First-principles data

Crystal  Symmetry  Case  Functional  Remark  Surface energy [J/m²]
CdS4Zn(100) slab  P21/c  -  r²SCAN  -  0.35
αII-O5PV(001) slab  -  -  r2SCAN+rVV10  -  0.30
Pb2S3(111) slab  C2/m  -  r2SCAN+rVV10  -  0.29
AgGaGeP4Si(103) slab  I-4  -  r2SCAN+rVV10  -  0.98
O3Sc2(100) slab  Amm2  -  r²SCAN  -  0.89
AgCu3Mg4Sb4(112) slab  I-4c2  -  r2SCAN+rVV10  may be polar  0.85
Al2AsSb(102) slab  I-42d  -  r²SCAN  -  0.73
cinnabar-type HgTe(11-22) slab  -  -  r2SCAN+rVV10  -  0.38
MoZn2(10-11) slab  P63/mmc  -  GGA-PBEsol  -  2.20
Cl4Cs6F30OReTa5(010) slab  P1  -  r2SCAN+rVV10  -  0.12
Ba2Re2O9  P4/nmm  (101) surface  GGA-PBEsol  -  0.36
OPt2S(100) slab  P-4m2  -  r²SCAN  -  1.36
LuNiSi2Zn(114) slab  I-4m2  NM calculation  r²SCAN  -  1.57
Co3O8Ti(010) slab  P21/c  -  r²SCAN  -  1.28
As2BiIn2(10-11) slab  P-6m2  -  r2SCAN+rVV10  -  0.43
Zn2HfTiN4  Pc  (11-1) surface  r²SCAN  -  1.86
VNiBe2  Fm-3m  (210) surface  GGA-PBEsol  -  2.60
Ag2Li3Zn4(01-13) slab  P-3m1  -  r²SCAN  -  0.95
AlCs4GaSb4(210) slab  Pnma  -  r²SCAN  -  0.18
SiSe  Cmc21  (111) surface  r2SCAN+D4  -  0.17
BaO6RbWY(110) slab  P4/nmm  -  r²SCAN  -  1.05
ternary skutterudite Co2Se3Sn3(0001) slab  -  NM calculation  r²SCAN  -  0.96
Be4MgTe8Zn3(103) slab  P-4  -  r²SCAN  -  0.50
Hg2SbAs2P  P21  (111) surface  r²SCAN  may be polar  0.33
chalcopyrite-type CuN2P(102) slab  -  -  r²SCAN  -  1.65
LuBiS3  Pnma  (121) surface  r²SCAN  -  0.63
Hf3Ni2Ta(100) slab  Fd-3m  NM calculation  r²SCAN  -  2.32
Ti2MoC2N  P63/mmc  (10-11) surface  r²SCAN  -  2.39
CsSiTe4TlZn(001) slab  C2/c  -  r²SCAN  -  0.10
Tl3TaS2  P-6m2  (0001) surface  r2SCAN+rVV10  -  0.38
MgAl2Ti3O10  Amm2  (100) surface  r²SCAN  -  1.15
paraelectric LiO3Ta(01-12) slab  -  -  r²SCAN  -  1.29